## SrAl2O4 (space group P63), interstitial N
r²SCAN results
N-induced change in net cell magnetic moment (one atom added): 1 μB